Relaxed structures from a DFT study of a neutral Sc atom on In's site in clean InN(10-10)

They can include metastable forms and reference structures, such as a clean host or a free molecule. Learned potentials proposed many of the starting structures, and made any amorphous part.

A slab (H16In79N80Sc), relaxed in r2SCAN+rVV10 with the first 48 atoms held:
176
Lattice="14.1508 0 0 0 11.4112 0 0 0 27.5" pbc="T T F"
H 0 5.147 6
H 3.538 5.147 6
H 7.075 5.147 6
H 10.613 5.147 6
H 0 10.852 6
H 3.538 10.852 6
H 7.075 10.852 6
H 10.613 10.852 6
H 0 2.487 6.701
H 3.538 2.487 6.701
H 7.075 2.487 6.701
H 10.613 2.487 6.701
H 0 8.193 6.701
H 3.538 8.193 6.701
H 7.075 8.193 6.701
H 10.613 8.193 6.701
In 0 0 7.658
In 3.538 0 7.658
In 7.075 0 7.658
In 10.613 0 7.658
N 0 2.165 7.658
N 3.538 2.165 7.658
N 7.075 2.165 7.658
N 10.613 2.165 7.658
In 0 5.706 7.658
In 3.538 5.706 7.658
In 7.075 5.706 7.658
In 10.613 5.706 7.658
N 0 7.87 7.658
N 3.538 7.87 7.658
N 7.075 7.87 7.658
N 10.613 7.87 7.658
In 1.769 2.853 8.68
In 5.307 2.853 8.68
In 8.844 2.853 8.68
In 12.382 2.853 8.68
N 1.769 5.018 8.68
N 5.307 5.018 8.68
N 8.844 5.018 8.68
N 12.382 5.018 8.68
In 1.769 8.558 8.68
In 5.307 8.558 8.68
In 8.844 8.558 8.68
In 12.382 8.558 8.68
N 1.769 10.723 8.68
N 5.307 10.723 8.68
N 8.844 10.723 8.68
N 12.382 10.723 8.68
N 1.768 2.14 10.702
N 5.307 2.14 10.702
N 8.845 2.14 10.702
N 12.382 2.141 10.704
In 1.768 5.672 10.72
In 5.307 5.672 10.72
In 8.845 5.672 10.72
In 12.382 5.671 10.721
N 1.768 7.846 10.702
N 5.307 7.846 10.703
N 8.845 7.846 10.702
N 12.382 7.846 10.703
In 1.768 11.377 10.72
In 5.307 11.377 10.72
In 8.845 11.377 10.72
In 12.382 11.378 10.721
In 0.001 2.83 11.74
In 3.538 2.831 11.737
In 7.076 2.831 11.737
In 10.612 2.83 11.74
In 0 8.537 11.738
In 3.537 8.536 11.737
In 7.076 8.536 11.737
In 10.613 8.537 11.738
N 0 4.994 11.755
N 3.537 4.994 11.752
N 7.076 4.994 11.752
N 10.614 4.994 11.755
N 0 10.7 11.756
N 3.537 10.699 11.754
N 7.076 10.699 11.754
N 10.613 10.7 11.756
N 0.003 2.139 13.782
N 3.538 2.138 13.777
N 7.075 2.138 13.777
N 10.61 2.139 13.782
In 0 5.677 13.796
In 3.536 5.676 13.793
In 7.077 5.676 13.793
In 10.613 5.677 13.796
N 0.001 7.844 13.78
N 3.537 7.844 13.778
N 7.076 7.844 13.778
N 10.612 7.844 13.78
In 0 11.384 13.797
In 3.537 11.384 13.794
In 7.076 11.384 13.794
In 10.613 11.384 13.797
In 1.774 2.832 14.802
In 5.307 2.83 14.796
In 8.839 2.832 14.802
In 12.382 2.833 14.792
N 1.768 4.994 14.815
N 5.307 4.991 14.806
N 8.845 4.994 14.815
N 12.382 4.995 14.818
In 1.77 8.539 14.796
In 5.307 8.539 14.79
In 8.843 8.539 14.796
In 12.382 8.537 14.794
N 1.77 10.701 14.818
N 5.307 10.7 14.813
N 8.844 10.701 14.818
N 12.382 10.699 14.817
N 5.307 2.131 16.84
N 12.382 2.134 16.84
N 1.769 7.84 16.845
N 5.307 7.839 16.835
N 8.844 7.84 16.845
N 12.382 7.84 16.844
N 1.787 2.14 16.852
N 8.826 2.14 16.852
In 1.766 5.669 16.871
In 5.307 5.669 16.858
In 8.847 5.669 16.871
In 12.382 5.669 16.876
In 1.773 11.38 16.873
In 5.307 11.374 16.868
In 8.84 11.38 16.873
In 12.382 11.376 16.873
In 0.005 2.844 17.814
In 10.608 2.844 17.814
In 3.542 8.537 17.827
In 7.071 8.537 17.827
In 0 8.556 17.82
In 10.613 8.556 17.82
In 3.562 2.86 17.851
In 7.051 2.86 17.851
N 0 4.999 17.887
N 3.537 5.014 17.872
N 7.076 5.014 17.872
N 10.613 4.999 17.887
N 0.002 10.71 17.885
N 3.541 10.694 17.882
N 7.073 10.694 17.882
N 10.611 10.71 17.885
N -0.001 2.117 19.905
N 10.614 2.116 19.906
N 3.579 2.154 19.928
N 7.034 2.154 19.929
N 0.004 7.827 19.909
N 3.572 7.805 19.928
N 7.041 7.805 19.928
N 10.609 7.827 19.909
In 3.581 5.629 19.999
In 7.032 5.629 19.999
In 0.008 5.673 20.005
In 10.606 5.673 20.005
In 0.001 11.372 20.007
In 3.519 11.406 19.975
In 7.094 11.406 19.975
In 10.613 11.372 20.007
In 1.775 3.006 20.639
In 8.839 3.006 20.639
In 12.382 3.006 20.663
In 1.788 8.693 20.659
In 8.826 8.693 20.659
In 12.382 8.704 20.67
In 5.307 8.778 20.67
N 5.307 4.723 20.78
Sc 5.307 2.8 20.895
N 1.786 5.028 20.933
N 8.827 5.028 20.933
N 12.382 5.027 20.937
N 1.776 10.717 20.932
N 8.837 10.717 20.932
N 12.382 10.725 20.945
N 5.307 10.806 20.946

A slab (H16In79N80Sc), relaxed in r2SCAN+rVV10 with the first 48 atoms held:
176
Lattice="14.1508 0 0 0 11.4112 0 0 0 27.5" pbc="T T F"
H 0 5.147 6
H 3.538 5.147 6
H 7.075 5.147 6
H 10.613 5.147 6
H 0 10.852 6
H 3.538 10.852 6
H 7.075 10.852 6
H 10.613 10.852 6
H 0 2.487 6.701
H 3.538 2.487 6.701
H 7.075 2.487 6.701
H 10.613 2.487 6.701
H 0 8.193 6.701
H 3.538 8.193 6.701
H 7.075 8.193 6.701
H 10.613 8.193 6.701
In 0 0 7.658
In 3.538 0 7.658
In 7.075 0 7.658
In 10.613 0 7.658
N 0 2.165 7.658
N 3.538 2.165 7.658
N 7.075 2.165 7.658
N 10.613 2.165 7.658
In 0 5.706 7.658
In 3.538 5.706 7.658
In 7.075 5.706 7.658
In 10.613 5.706 7.658
N 0 7.87 7.658
N 3.538 7.87 7.658
N 7.075 7.87 7.658
N 10.613 7.87 7.658
In 1.769 2.853 8.68
In 5.307 2.853 8.68
In 8.844 2.853 8.68
In 12.382 2.853 8.68
N 1.769 5.018 8.68
N 5.307 5.018 8.68
N 8.844 5.018 8.68
N 12.382 5.018 8.68
In 1.769 8.558 8.68
In 5.307 8.558 8.68
In 8.844 8.558 8.68
In 12.382 8.558 8.68
N 1.769 10.723 8.68
N 5.307 10.723 8.68
N 8.844 10.723 8.68
N 12.382 10.723 8.68
N 1.769 2.14 10.702
N 5.306 2.14 10.702
N 8.844 2.14 10.702
N 12.382 2.14 10.702
In 1.769 5.672 10.721
In 5.307 5.672 10.721
In 8.844 5.672 10.721
In 12.382 5.672 10.721
N 1.769 7.846 10.702
N 5.306 7.846 10.702
N 8.844 7.846 10.702
N 12.382 7.846 10.702
In 1.769 11.377 10.721
In 5.306 11.377 10.721
In 8.844 11.377 10.721
In 12.383 11.377 10.721
In 0 2.83 11.737
In 3.538 2.831 11.737
In 7.075 2.83 11.737
In 10.613 2.831 11.736
In 0 8.536 11.738
In 3.538 8.536 11.737
In 7.075 8.536 11.738
In 10.613 8.536 11.736
N 0 4.994 11.755
N 3.538 4.994 11.755
N 7.075 4.994 11.755
N 10.613 4.994 11.754
N 0.001 10.7 11.756
N 3.538 10.7 11.757
N 7.075 10.7 11.756
N 10.613 10.699 11.753
N 0 2.138 13.778
N 3.538 2.139 13.778
N 7.076 2.138 13.778
N 10.613 2.138 13.777
In 0 5.677 13.796
In 3.538 5.677 13.796
In 7.075 5.677 13.796
In 10.613 5.677 13.795
N 0.001 7.844 13.779
N 3.538 7.844 13.778
N 7.075 7.844 13.779
N 10.613 7.843 13.777
In 0.001 11.382 13.798
In 3.538 11.383 13.798
In 7.074 11.382 13.798
In 10.613 11.382 13.794
In 1.768 2.832 14.794
In 5.307 2.832 14.794
In 8.845 2.832 14.793
In 12.382 2.832 14.793
N 1.769 4.995 14.817
N 5.307 4.995 14.817
N 8.844 4.994 14.816
N 12.382 4.994 14.816
In 1.77 8.538 14.795
In 5.306 8.538 14.795
In 8.845 8.538 14.793
In 12.382 8.538 14.793
N 1.77 10.7 14.821
N 5.306 10.7 14.821
N 8.845 10.699 14.816
N 12.381 10.699 14.816
N 1.768 2.132 16.839
N 5.308 2.132 16.839
N 8.846 2.134 16.84
N 12.38 2.134 16.84
N 1.771 7.843 16.844
N 5.305 7.843 16.843
N 8.846 7.838 16.84
N 12.38 7.838 16.84
In 1.769 5.672 16.874
In 5.306 5.672 16.874
In 8.844 5.668 16.873
In 12.382 5.668 16.873
In 1.773 11.371 16.881
In 5.302 11.371 16.881
In 8.845 11.376 16.872
In 12.381 11.375 16.872
In 0 2.845 17.819
In 3.538 2.848 17.816
In 7.076 2.845 17.819
In 10.613 2.847 17.822
In 3.538 8.564 17.823
In 7.077 8.553 17.818
In 10.613 8.552 17.821
In 14.149 8.553 17.818
N 0.001 5 17.885
N 3.538 5 17.883
N 7.075 4.999 17.885
N 10.613 5.001 17.886
N 3.538 10.718 17.916
N 7.08 10.705 17.882
N 10.613 10.706 17.886
N 14.147 10.705 17.882
N 0 2.116 19.908
N 3.538 2.097 19.894
N 7.076 2.116 19.908
N 10.613 2.119 19.91
N 3.538 7.817 19.912
N 7.079 7.822 19.906
N 10.613 7.825 19.91
N 14.148 7.822 19.906
In 0.001 5.667 20.006
In 3.538 5.666 20.003
In 7.074 5.667 20.005
In 10.613 5.67 20.006
In 0.004 11.373 20.003
Sc 3.538 11.389 19.975
In 7.072 11.373 20.003
In 10.613 11.376 20.005
In 1.779 2.996 20.656
In 5.296 2.996 20.656
In 8.842 3 20.672
In 12.384 3 20.672
In 1.767 8.701 20.663
In 5.308 8.701 20.663
In 8.844 8.707 20.672
In 12.382 8.707 20.672
N 1.821 10.723 20.835
N 5.254 10.723 20.836
N 1.77 5.016 20.94
N 5.306 5.016 20.941
N 8.844 5.021 20.942
N 12.382 5.021 20.942
N 8.841 10.729 20.942
N 12.384 10.729 20.942

A slab (H16In79N80Sc), relaxed in r2SCAN+rVV10 with the first 48 atoms held:
176
Lattice="14.1508 0 0 0 11.4112 0 0 0 27.5" pbc="T T F"
H 0 5.147 6
H 3.538 5.147 6
H 7.075 5.147 6
H 10.613 5.147 6
H 0 10.852 6
H 3.538 10.852 6
H 7.075 10.852 6
H 10.613 10.852 6
H 0 2.487 6.701
H 3.538 2.487 6.701
H 7.075 2.487 6.701
H 10.613 2.487 6.701
H 0 8.193 6.701
H 3.538 8.193 6.701
H 7.075 8.193 6.701
H 10.613 8.193 6.701
In 0 0 7.658
In 3.538 0 7.658
In 7.075 0 7.658
In 10.613 0 7.658
N 0 2.165 7.658
N 3.538 2.165 7.658
N 7.075 2.165 7.658
N 10.613 2.165 7.658
In 0 5.706 7.658
In 3.538 5.706 7.658
In 7.075 5.706 7.658
In 10.613 5.706 7.658
N 0 7.87 7.658
N 3.538 7.87 7.658
N 7.075 7.87 7.658
N 10.613 7.87 7.658
In 1.769 2.853 8.68
In 5.307 2.853 8.68
In 8.844 2.853 8.68
In 12.382 2.853 8.68
N 1.769 5.018 8.68
N 5.307 5.018 8.68
N 8.844 5.018 8.68
N 12.382 5.018 8.68
In 1.769 8.558 8.68
In 5.307 8.558 8.68
In 8.844 8.558 8.68
In 12.382 8.558 8.68
N 1.769 10.723 8.68
N 5.307 10.723 8.68
N 8.844 10.723 8.68
N 12.382 10.723 8.68
N 1.769 2.14 10.702
N 5.307 2.14 10.702
N 8.844 2.141 10.703
N 12.382 2.141 10.703
In 1.769 5.671 10.72
In 5.307 5.671 10.72
In 8.844 5.671 10.721
In 12.382 5.671 10.721
N 1.769 7.846 10.702
N 5.307 7.846 10.702
N 8.844 7.846 10.703
N 12.382 7.846 10.703
In 1.769 11.377 10.72
In 5.306 11.377 10.72
In 8.844 11.377 10.721
In 12.382 11.377 10.721
In 0.001 2.831 11.738
In 3.538 2.83 11.737
In 7.075 2.831 11.738
In 10.613 2.831 11.738
In 0 8.536 11.737
In 3.538 8.536 11.737
In 7.075 8.536 11.737
In 10.613 8.536 11.737
N 0 4.994 11.755
N 3.538 4.993 11.753
N 7.075 4.994 11.755
N 10.613 4.994 11.755
N 0 10.699 11.754
N 3.538 10.698 11.754
N 7.075 10.699 11.754
N 10.613 10.699 11.754
N 0.003 2.138 13.779
N 3.538 2.136 13.777
N 7.073 2.138 13.779
N 10.613 2.139 13.78
In 0.001 5.677 13.797
In 3.538 5.676 13.794
In 7.074 5.677 13.797
In 10.613 5.677 13.796
N 0.001 7.844 13.779
N 3.538 7.844 13.778
N 7.075 7.844 13.779
N 10.613 7.844 13.778
In 0.001 11.382 13.795
In 3.538 11.381 13.795
In 7.075 11.382 13.795
In 10.613 11.383 13.795
In 1.77 2.831 14.798
In 5.305 2.831 14.798
In 8.843 2.833 14.793
In 12.384 2.833 14.794
N 1.77 4.994 14.816
N 5.306 4.994 14.816
N 8.844 4.994 14.816
N 12.382 4.994 14.816
In 1.77 8.535 14.796
In 5.306 8.535 14.796
In 8.844 8.538 14.793
In 12.382 8.538 14.793
N 1.769 10.699 14.818
N 5.306 10.699 14.818
N 8.844 10.7 14.816
N 12.382 10.7 14.816
N 8.841 2.135 16.842
N 12.385 2.135 16.842
N 1.775 7.827 16.842
N 5.301 7.827 16.842
N 8.843 7.841 16.841
N 12.384 7.841 16.841
N 1.806 2.158 16.856
N 5.269 2.158 16.856
In 1.784 5.653 16.88
In 5.292 5.653 16.88
In 8.841 5.67 16.873
In 12.385 5.67 16.873
In 1.767 11.392 16.869
In 5.308 11.392 16.869
In 8.843 11.375 16.872
In 12.383 11.375 16.872
In 0.009 2.846 17.813
Sc 3.538 2.816 17.82
In 7.066 2.846 17.813
In 10.613 2.848 17.819
In 0.006 8.552 17.816
In 3.538 8.565 17.814
In 7.07 8.552 17.816
In 10.613 8.553 17.819
N 3.538 4.905 17.88
N 0.002 5.001 17.885
N 7.074 5 17.884
N 10.613 5.002 17.883
N 0.004 10.708 17.881
N 3.538 10.719 17.883
N 7.071 10.708 17.881
N 10.613 10.708 17.884
N 0.001 2.119 19.906
N 3.538 2.144 19.864
N 7.075 2.119 19.906
N 10.613 2.12 19.907
N 0.003 7.827 19.906
N 3.538 7.818 19.895
N 7.073 7.827 19.906
N 10.613 7.825 19.907
In 0.001 5.673 20.004
In 3.538 5.662 19.985
In 7.075 5.673 20.003
In 10.613 5.671 20.002
In 0.001 11.376 20.002
In 3.538 11.395 20.005
In 7.074 11.376 20.002
In 10.613 11.378 20.003
In 1.772 3.009 20.656
In 5.304 3.009 20.656
In 8.843 3.003 20.666
In 12.384 3.003 20.666
In 1.774 8.709 20.663
In 5.301 8.709 20.662
In 8.843 8.707 20.668
In 12.383 8.707 20.668
N 1.771 5.029 20.944
N 5.305 5.029 20.944
N 8.844 5.024 20.939
N 12.382 5.024 20.939
N 1.772 10.73 20.936
N 5.303 10.73 20.937
N 8.844 10.728 20.938
N 12.383 10.728 20.938

A slab (H16In79N80Sc), relaxed in r2SCAN+rVV10 with the first 48 atoms held:
176
Lattice="14.1508 0 0 0 11.4112 0 0 0 27.5" pbc="T T F"
H 0 5.147 6
H 3.538 5.147 6
H 7.075 5.147 6
H 10.613 5.147 6
H 0 10.852 6
H 3.538 10.852 6
H 7.075 10.852 6
H 10.613 10.852 6
H 0 2.487 6.701
H 3.538 2.487 6.701
H 7.075 2.487 6.701
H 10.613 2.487 6.701
H 0 8.193 6.701
H 3.538 8.193 6.701
H 7.075 8.193 6.701
H 10.613 8.193 6.701
In 0 0 7.658
In 3.538 0 7.658
In 7.075 0 7.658
In 10.613 0 7.658
N 0 2.165 7.658
N 3.538 2.165 7.658
N 7.075 2.165 7.658
N 10.613 2.165 7.658
In 0 5.706 7.658
In 3.538 5.706 7.658
In 7.075 5.706 7.658
In 10.613 5.706 7.658
N 0 7.87 7.658
N 3.538 7.87 7.658
N 7.075 7.87 7.658
N 10.613 7.87 7.658
In 1.769 2.853 8.68
In 5.307 2.853 8.68
In 8.844 2.853 8.68
In 12.382 2.853 8.68
N 1.769 5.018 8.68
N 5.307 5.018 8.68
N 8.844 5.018 8.68
N 12.382 5.018 8.68
In 1.769 8.558 8.68
In 5.307 8.558 8.68
In 8.844 8.558 8.68
In 12.382 8.558 8.68
N 1.769 10.723 8.68
N 5.307 10.723 8.68
N 8.844 10.723 8.68
N 12.382 10.723 8.68
N 1.77 2.14 10.702
N 5.307 2.14 10.702
N 8.843 2.14 10.702
N 12.382 2.14 10.702
In 1.769 5.671 10.721
In 5.307 5.671 10.72
In 8.844 5.671 10.721
In 12.382 5.671 10.72
N 1.769 7.846 10.702
N 5.307 7.846 10.702
N 8.844 7.846 10.702
N 12.382 7.846 10.702
In 1.77 11.377 10.722
In 5.307 11.377 10.721
In 8.843 11.377 10.722
In 12.382 11.377 10.721
In 0 2.83 11.736
In 3.538 2.83 11.738
In 7.075 2.83 11.738
In 10.613 2.83 11.736
In 0 8.536 11.737
In 3.538 8.536 11.737
In 7.075 8.536 11.737
In 10.613 8.536 11.737
N 0 4.993 11.754
N 3.538 4.994 11.755
N 7.075 4.994 11.755
N 10.613 4.993 11.754
N 0 10.699 11.754
N 3.539 10.699 11.758
N 7.074 10.7 11.758
N 10.613 10.699 11.754
N 0 2.138 13.777
N 3.539 2.136 13.777
N 7.075 2.136 13.777
N 10.613 2.138 13.777
In 0.001 5.676 13.795
In 3.54 5.677 13.796
In 7.073 5.677 13.796
In 10.613 5.676 13.795
N 0 7.842 13.777
N 3.54 7.845 13.778
N 7.073 7.845 13.778
N 10.613 7.842 13.777
In 0.002 11.383 13.795
In 3.545 11.379 13.8
In 7.069 11.379 13.8
In 10.612 11.382 13.795
In 1.769 2.831 14.792
In 5.307 2.825 14.8
In 8.844 2.831 14.792
In 12.382 2.832 14.792
N 1.77 4.994 14.815
N 5.307 4.987 14.817
N 8.843 4.994 14.815
N 12.382 4.994 14.815
In 1.769 8.537 14.792
In 8.844 8.537 14.792
In 12.382 8.538 14.792
In 5.307 8.551 14.791
N 1.769 10.698 14.814
N 8.844 10.698 14.814
N 12.382 10.7 14.814
N 5.307 10.717 14.859
N 1.77 2.132 16.839
N 5.307 2.077 16.836
N 8.843 2.132 16.839
N 12.382 2.135 16.84
N 1.772 7.841 16.841
N 5.307 7.842 16.837
N 8.841 7.841 16.841
N 12.382 7.84 16.84
In 1.772 5.67 16.872
In 5.307 5.674 16.869
In 8.841 5.67 16.872
In 12.382 5.67 16.871
In 1.779 11.372 16.873
Sc 5.307 11.376 16.861
In 8.835 11.372 16.873
In 12.382 11.376 16.87
In 0.002 2.848 17.817
In 3.548 2.839 17.81
In 7.065 2.838 17.81
In 10.611 2.847 17.817
In 0.001 8.553 17.818
In 3.54 8.567 17.815
In 7.074 8.567 17.815
In 10.612 8.553 17.818
N 3.583 10.725 17.847
N 7.03 10.725 17.847
N 0.001 5.002 17.882
N 3.541 4.993 17.879
N 7.072 4.993 17.879
N 10.612 5.002 17.882
N 0.004 10.707 17.879
N 10.61 10.707 17.879
N 0 2.12 19.905
N 3.54 2.117 19.902
N 7.073 2.117 19.902
N 10.613 2.12 19.905
N 0 7.825 19.907
N 3.538 7.826 19.899
N 7.075 7.826 19.899
N 10.613 7.825 19.907
In 0.001 5.671 20.002
In 3.539 5.671 19.996
In 7.074 5.671 19.996
In 10.612 5.671 20.002
In 0.002 11.378 19.999
In 3.543 11.373 19.983
In 7.07 11.373 19.983
In 10.611 11.378 19.999
In 1.772 3.001 20.663
In 5.306 3.001 20.668
In 8.841 3.001 20.662
In 12.382 3.002 20.668
In 1.77 8.708 20.665
In 5.307 8.708 20.665
In 8.843 8.708 20.665
In 12.382 8.708 20.668
N 1.771 5.022 20.936
N 5.307 5.023 20.936
N 8.842 5.022 20.936
N 12.382 5.023 20.938
N 1.775 10.73 20.928
N 5.307 10.729 20.937
N 8.838 10.73 20.928
N 12.382 10.73 20.933

A slab (H16In79N80Sc), relaxed in r2SCAN+rVV10 with the first 48 atoms held:
176
Lattice="14.1508 0 0 0 11.4112 0 0 0 27.5" pbc="T T F"
H 0 5.147 6
H 3.538 5.147 6
H 7.075 5.147 6
H 10.613 5.147 6
H 0 10.852 6
H 3.538 10.852 6
H 7.075 10.852 6
H 10.613 10.852 6
H 0 2.487 6.701
H 3.538 2.487 6.701
H 7.075 2.487 6.701
H 10.613 2.487 6.701
H 0 8.193 6.701
H 3.538 8.193 6.701
H 7.075 8.193 6.701
H 10.613 8.193 6.701
In 0 0 7.658
In 3.538 0 7.658
In 7.075 0 7.658
In 10.613 0 7.658
N 0 2.165 7.658
N 3.538 2.165 7.658
N 7.075 2.165 7.658
N 10.613 2.165 7.658
In 0 5.706 7.658
In 3.538 5.706 7.658
In 7.075 5.706 7.658
In 10.613 5.706 7.658
N 0 7.87 7.658
N 3.538 7.87 7.658
N 7.075 7.87 7.658
N 10.613 7.87 7.658
In 1.769 2.853 8.68
In 5.307 2.853 8.68
In 8.844 2.853 8.68
In 12.382 2.853 8.68
N 1.769 5.018 8.68
N 5.307 5.018 8.68
N 8.844 5.018 8.68
N 12.382 5.018 8.68
In 1.769 8.558 8.68
In 5.307 8.558 8.68
In 8.844 8.558 8.68
In 12.382 8.558 8.68
N 1.769 10.723 8.68
N 5.307 10.723 8.68
N 8.844 10.723 8.68
N 12.382 10.723 8.68
N 1.77 2.138 10.701
N 5.306 2.138 10.701
N 8.844 2.14 10.702
N 12.382 2.14 10.702
In 1.772 5.671 10.721
In 5.304 5.671 10.721
In 8.844 5.671 10.72
In 12.383 5.671 10.72
N 1.772 7.847 10.703
N 5.303 7.847 10.703
N 8.844 7.845 10.702
N 12.382 7.845 10.702
In 1.776 11.374 10.723
In 5.299 11.374 10.723
In 8.843 11.377 10.72
In 12.384 11.377 10.72
In 0.001 2.829 11.735
In 3.538 2.821 11.745
In 7.074 2.829 11.735
In 10.613 2.83 11.736
In 0.001 8.535 11.735
In 7.075 8.535 11.735
In 10.613 8.537 11.735
In 3.538 8.551 11.734
N 0.002 4.993 11.753
N 3.538 4.985 11.755
N 7.074 4.993 11.753
N 10.613 4.993 11.753
N 0.002 10.698 11.751
N 3.538 10.719 11.797
N 7.074 10.698 11.751
N 10.613 10.699 11.752
N 0.001 2.136 13.775
N 3.538 2.072 13.773
N 7.074 2.136 13.775
N 10.613 2.138 13.777
In 0.004 5.676 13.794
In 3.538 5.683 13.791
In 7.071 5.677 13.794
In 10.613 5.677 13.793
N 0.003 7.845 13.777
N 3.538 7.848 13.774
N 7.072 7.845 13.777
N 10.613 7.844 13.776
In 0.009 11.38 13.794
Sc 3.538 11.377 13.788
In 7.066 11.38 13.794
In 10.613 11.383 13.792
In 1.78 2.822 14.783
In 5.296 2.822 14.783
In 8.842 2.832 14.789
In 12.384 2.832 14.789
N 1.773 4.985 14.81
N 5.302 4.985 14.81
N 8.843 4.995 14.812
N 12.383 4.995 14.812
In 8.843 8.538 14.79
In 12.383 8.538 14.79
In 1.77 8.553 14.788
In 5.306 8.553 14.788
N 1.811 10.721 14.785
N 5.265 10.721 14.785
N 8.841 10.7 14.81
N 12.386 10.7 14.81
N 1.77 2.133 16.834
N 5.305 2.133 16.834
N 8.844 2.135 16.837
N 12.383 2.135 16.837
N 1.769 7.841 16.832
N 5.306 7.841 16.831
N 8.844 7.84 16.837
N 12.382 7.84 16.837
In 1.77 5.67 16.864
In 5.305 5.67 16.864
In 8.844 5.67 16.868
In 12.382 5.67 16.869
In 1.772 11.373 16.855
In 5.304 11.373 16.855
In 8.843 11.376 16.866
In 12.384 11.376 16.866
In 0.002 2.848 17.813
In 3.538 2.847 17.815
In 7.073 2.848 17.813
In 10.613 2.848 17.815
In 0.001 8.553 17.814
In 3.538 8.552 17.815
In 7.074 8.553 17.814
In 10.613 8.554 17.816
N 0.002 5.002 17.879
N 3.538 5.002 17.879
N 7.074 5.002 17.878
N 10.613 5.002 17.88
N 0.005 10.707 17.874
N 3.538 10.706 17.877
N 7.071 10.707 17.874
N 10.613 10.708 17.877
N 0.001 2.12 19.901
N 3.538 2.12 19.903
N 7.074 2.12 19.901
N 10.613 2.12 19.903
N 0.001 7.825 19.902
N 3.538 7.824 19.903
N 7.074 7.825 19.902
N 10.613 7.825 19.904
In 0.001 5.671 19.998
In 3.538 5.67 19.998
In 7.074 5.671 19.998
In 10.613 5.671 20
In 0.003 11.377 19.994
In 3.538 11.377 19.994
In 7.073 11.377 19.994
In 10.613 11.377 19.996
In 1.769 3.001 20.667
In 5.306 3.002 20.666
In 8.843 3.002 20.664
In 12.383 3.001 20.665
In 1.769 8.708 20.665
In 5.306 8.708 20.665
In 8.844 8.708 20.664
In 12.383 8.708 20.665
N 1.769 5.023 20.936
N 5.306 5.023 20.936
N 8.843 5.023 20.935
N 12.383 5.023 20.935
N 1.77 10.73 20.934
N 5.306 10.729 20.934
N 8.843 10.729 20.93
N 12.384 10.729 20.93
